DFT results

a-InGaZnO$_{4}$ obtained at a quenching rate of 270 K ps⁻¹, Ga atom (neighbours O at 1.85, 1.86, 1.86 and 1.89 Å; nearest metal In at 2.98 Å; 3.29 Å from the defect) at an O vacancy (charge +2; the missing O was bonded to 3 In and 1 Zn; nearest metals In at 1.8 Å, Zn at 2.2 Å, In at 2.4 Å, In at 2.6 Å and Zn at 3.3 Å) / HSE06 ΔSCF on r²SCAN geometries (remark: not checked against measurements; a learned potential made the glass; includes a lasting rearrangement of the glass; without the cell's charged background, about 0.2 eV higher per unit of positive charge) / ΔBE(Ga 2p) relative to the Ga mean in the defect-free film 0.54 eV
Si(100)-(2×1), with one H on each dimer atom, Cl atom (bonded to Si of the surface) of reacted SnCl4 (split into Cl3Sn (on Si) and Cl (on Si)), coverage 0.85 per nm² / r²SCAN+rVV10 (remark: other products may be lower) / interatomic distance of the Cl-Si bond (adsorbate to substrate) 2.06 angstrom / height above the topmost non-hydrogen atom of the adsorbate-free surface 1.6 angstrom
N$_{2}$H$_{4}$ adsorbed on Ru(0001) precovered with 1 ML H in fcc hollows, molecular adsorbate, areal density 0.99 nm⁻² / r²SCAN+rVV10 / distortion energy of the surface on adsorption 0.23 eV / E(adsorbate in adsorbed geometry) − E(relaxed free adsorbate) 0.15 eV / interaction energy of the deformed adsorbate and surface -1.07 eV / non-local van der Waals contribution to the adsorption energy -0.27 eV / zero-point vibrational energy difference upon adsorption 0.08 eV / highest harmonic wavenumber of the adsorbate 3513 cm⁻¹
Sn-doped 4H-SiC (P6₃mc, 3.0×10²¹ cm⁻³, 6.25% of Si sites substituted), r2SCAN cell dimensions of the dopant-free crystal, periodic neutral dopants, h site 4-fold coordinated by C, local point group 3m, spin-orbit effects excluded / LAK on r²SCAN geometries (remark: not checked against measurements; another form is close in energy, and other methods may prefer it; other states lie between the host-like edges) / computed lowest unoccupied minus highest occupied band energy in the doped supercell over the k-point set 2.734 eV